Computed values

Q: What does r²SCAN+rVV10 give for the 6-cation-layer rutile (P42/mnm) TiO₂(110) slab in vacuum (2×1 surface cell, unpassivated surfaces, 2 Lu_Ti and 1 V_O per 38 Å² supercell, dopants in the central layers of the slab) (remark: not checked against measurements)?
A: The mean Lu ECoN is 5.75, the mean lutetium bond length ⟨d⟩ is 2.200 angstrom, the average net Bader charge per Lu atom is 2.13 e, the distance between the two closest Lu atoms is 3.36 angstrom, the closest Lu-to-O-vacancy distance is 1.16 angstrom and the mean change of the bond vectors well away from the dopants is 0.03 angstrom.